At the revM11 level, cubic perovskite SrSiO$_{3}$ shows a calculated maximum bandgap in the neighbourhood of the Fermi energy of 10.78 eV and a calculated occupied-unoccupied gap of 10.78 eV.